{"formula": "Ag2 Ga2 S3 Te1", "sg": "C2, #5", "xc": "r²SCAN", "nearest-neighbour bond length d(Ga–S) [Å]": 2.30, "nearest-neighbour bond length d(Ag–S) [Å]": 2.55, "nearest-neighbour bond length d(Ga–Te) [Å]": 2.59}
{"formula": "I2 Mn1 O6", "sg": "P2₁, #4", "xc": "r²SCAN and HSE06", "ε_s": 8}
{"formula": "Al1 La3", "sg": "Pm-3m, #221", "xc": "r²SCAN", "superconducting gap Δ [meV]": 3.5, "relative width of the superconducting gap distribution [%]": 17, "London length λ_L [nm]": 94, "SC coherence length (ξ) [nm]": 5.3, "electronic specific heat coefficient γ including electron-phonon enhancement [mJ/(K² mol of formula units)]": 62, "total density of states at E_F (spin up + spin down) [per eV per atom]": 1.69}
{"formula": "Fe2 O12 P3 V1", "sg": "C2/c, #15", "case": "at 300 K", "xc": "r²SCAN+U", "lattice thermal conductivity along the a axis [W m-1 K-1]": 2.2, "LTC along the b-axis [W m-1 K-1]": 2.2, "lattice part of the thermal conductivity along c [W m-1 K-1]": 2.2}
{"formula": "Mn1 O6 Sn1 Te1", "sg": "P321, #150", "xc": "r²SCAN+U", "vibrational contribution to the free energy at 50 K [meV per atom]": 71, "vibrational contribution to the free energy at 100 K [meV per atom]": 70, "vibrational contribution to the free energy at 200 K [meV per atom]": 62, "vibrational contribution to the free energy at 298 K [meV per atom]": 47, "vibrational contribution to the free energy at 600 K [meV per atom]": -33, "vibrational contribution to the free energy at 1000 K [meV per atom]": -195}
{"formula": "S2 Sn1 Sr1", "sg": "P2₁/c, #14", "case": "conduction electrons", "xc": "r²SCAN with spin–orbit coupling", "thermoelectric power at 900 K and a carrier density of 1e+18 cm⁻³ [uV/K]": -631, "thermoelectric power at 900 K and a carrier density of 1e+19 cm⁻³ [uV/K]": -433, "thermoelectric power at 900 K and a carrier density of 1e+20 cm⁻³ [uV/K]": -243, "thermoelectric power at 900 K and a carrier density of 1e+21 cm⁻³ [uV/K]": -96}
{"formula": "orthorhombic inverse perovskite Sr₃SiO", "case": "conduction electrons", "xc": "r²SCAN with spin–orbit coupling", "remark": "The undoped crystal's own electrons and holes change the coefficient by 10 μV/K or more up to 10¹⁸ per cm³ at 600 K and up to 10¹⁹ at 900 K, and the second set's often at heavier doping and lower temperature too. Those values hang on the gap, and on giving electrons and holes the same relaxation time. r2SCAN usually makes a gap too narrow. HSE06 gives these bands a gap of 0.71 eV", "thermoelectric power at 600 K and a carrier density of 1e+18 cm⁻³ [uV/K]": -438, "thermoelectric power at 600 K and a carrier density of 1e+19 cm⁻³ [uV/K]": -290, "thermoelectric power at 600 K and a carrier density of 1e+20 cm⁻³ [uV/K]": -132, "thermoelectric power at 600 K and a carrier density of 1e+21 cm⁻³ [uV/K]": -42}
{"formula": "SrCa3Ti4O12", "sg": "Pm", "xc": "r²SCAN", "remark": "without LO-TO splitting", "maximum zone-center phonon frequency (no LO-TO splitting) [cm-1]": 819}
{"formula": "Ge1 Mg1 O12 S3", "sg": "R3c, #161", "xc": "r²SCAN", "largest phonon frequency in the Brillouin zone [cm-1]": 1384}
{"formula": "Se4 Sn1 Y2", "sg": "C2/m, #12", "case": "conduction electrons", "xc": "HSE06 with spin–orbit coupling", "maximum PF/τ at 300 K [×10¹⁰ W/(m K² s)]": 15, "maximum PF/τ at 600 K [×10¹⁰ W/(m K² s)]": 37, "maximum PF/τ at 900 K [×10¹⁰ W/(m K² s)]": 58}
{"formula": "In1 S1 Sb1", "sg": "Cm, #8", "xc": "r²SCAN+rVV10 and r²SCAN", "maximum thickness-shear electromechanical coupling coefficient k² [%]": 7.3, "maximum e_31,f of a clamped film [C/m2]": 0.35, "largest energy harvesting figure of merit e_31,f²/ε [GPa]": 1.0}
{"formula": "Bi2 O4 Sr1", "sg": "C2/m, #12", "case": "conduction electrons", "xc": "r²SCAN with spin–orbit coupling", "maximum PF/τ at 300 K [×10¹⁰ W/(m K² s)]": 11, "maximum PF/τ at 600 K [×10¹⁰ W/(m K² s)]": 21, "maximum PF/τ at 900 K [×10¹⁰ W/(m K² s)]": 30}
{"formula": "Ge1 Pt1 Se3", "sg": "C2/m, #12", "xc": "HSE06 with spin–orbit coupling", "Seebeck coefficient α (undoped, direction of maximum σ, T = 900 K) [uV/K]": -207, "undoped Seebeck coefficient along the second-best conducting direction at 900 K [uV/K]": -549, "zero-doping Seebeck coefficient at 900 K in the third most conductive principal direction [uV/K]": -272}
{"formula": "Ge8 S1 Se7", "sg": "P-1, #2", "case": "conduction electrons", "xc": "r²SCAN with spin–orbit coupling", "remark": "The undoped crystal's own electrons and holes change the coefficient by 10 μV/K or more up to 10¹⁸ per cm³ at 900 K, and the second set's often at heavier doping and lower temperature too. Those values hang on the gap, and on giving electrons and holes the same relaxation time. r2SCAN usually makes a gap too narrow. HSE06 gives these bands a gap of 1.39 eV", "thermoelectric power at 900 K and a carrier density of 1e+18 cm⁻³ [uV/K]": -639, "thermoelectric power at 900 K and a carrier density of 1e+19 cm⁻³ [uV/K]": -464, "thermoelectric power at 900 K and a carrier density of 1e+20 cm⁻³ [uV/K]": -271, "thermoelectric power at 900 K and a carrier density of 1e+21 cm⁻³ [uV/K]": -96}
{"formula": "Na4SnSe4", "sg": "P-421c", "case": "at 300 K", "xc": "r²SCAN+rVV10", "ω at 50% κ_ph accumulation (100 nm grains) [cm-1]": 34, "ω at 90% κ_ph accumulation (100 nm grains) [cm-1]": 95}
{"formula": "As1 Cu1 O4 Tl2", "sg": "P2₁, #4", "xc": "r²SCAN", "frequency of the strongest IR mode [cm-1]": 786, "IR intensity of the most intense mode [km/mol]": 593, "summed IR intensity ΣI_IR [km/mol]": 3708, "highest infrared-active longitudinal optical mode frequency [cm-1]": 842}